Simulation summary

At the PET-OMat-S (machine-learned potential) level, Sc5Ag4Al (P4/mmm) shows an elastic stiffness coefficient c44 of 47.98 GPa, a Poisson's ratio νH in the Hill approximation of 0.347, a polycrystalline longitudinal elastic wave velocity vl of 4.475 km/s, a transverse wave speed cT in a polycrystalline solid of 2.166 km/s and a Debye characteristic temperature from elastic data of 266.3 K.
According to PET-OMat-S (machine-learned potential), Cu3NbSe4 (#121) has an elastic stiffness coefficient c44 of 18.11 GPa, a Poisson's ratio νH in the Hill approximation of 0.394, a polycrystalline longitudinal elastic wave velocity vl of 3.878 km/s, a transverse wave speed cT in a polycrystalline solid of 1.619 km/s and a Debye characteristic temperature from elastic data of 193.9 K.
At the MACE-MPA-0 (machine-learned potential) level, Ba4TiRu3O12 (#166) shows an elastic stiffness coefficient c44 of 29.45 GPa, a Poisson's ratio νH in the Hill approximation of 0.322, a polycrystalline longitudinal elastic wave velocity vl of 5.059 km/s, a transverse wave speed cT in a polycrystalline solid of 2.594 km/s and a Debye characteristic temperature from elastic data of 358.3 K.
According to SevenNet-0 (machine-learned potential), Zr3CrAl2C2 (#156) has an elastic stiffness coefficient c44 of 63.27 GPa, a Poisson's ratio νH in the Hill approximation of 0.318, a polycrystalline longitudinal elastic wave velocity vl of 6.028 km/s, a transverse wave speed cT in a polycrystalline solid of 3.111 km/s and a Debye characteristic temperature from elastic data of 413.9 K.
According to SevenNet-0 (machine-learned potential), Hf4Si2CO (P-3m1) (remark: doubtful: it relaxed to a cell whose proportions differ from the given one's by over 8%) has an elastic stiffness coefficient c44 of 100.2 GPa, a Poisson's ratio νH in the Hill approximation of 0.316, a polycrystalline longitudinal elastic wave velocity vl of 4.720 km/s, a transverse wave speed cT in a polycrystalline solid of 2.450 km/s and a Debye characteristic temperature from elastic data of 328.6 K.
At the MACE-MPA-0 (machine-learned potential) level, MgCo2Pb (#123) (cell parameters taken from MgCo2Sn) shows an elastic stiffness coefficient c44 of 92.38 GPa, a Poisson's ratio νH in the Hill approximation of 0.318, a polycrystalline longitudinal elastic wave velocity vl of 4.962 km/s, a transverse wave speed cT in a polycrystalline solid of 2.564 km/s and a Debye characteristic temperature from elastic data of 353.0 K.
According to HSE06 hybrid DFT, BiIn2FeO6 (#146) (remark: not the ground state) has an elastic stiffness coefficient c44 of 58.33 GPa, a maximum local spin moment of 4.169 μ_B, a Poisson's ratio νH in the Hill approximation of 0.344, a polycrystalline longitudinal elastic wave velocity vl of 5.696 km/s, a transverse wave speed cT in a polycrystalline solid of 2.776 km/s and a Debye characteristic temperature from elastic data of 396.1 K.
At the PET-OMat-S (machine-learned potential) level, KFeF6 (#148) shows an elastic stiffness coefficient c44 of 6.38 GPa, a Poisson's ratio νH in the Hill approximation of 0.336, a polycrystalline longitudinal elastic wave velocity vl of 3.078 km/s, a transverse wave speed cT in a polycrystalline solid of 1.528 km/s and a Debye characteristic temperature from elastic data of 206.0 K.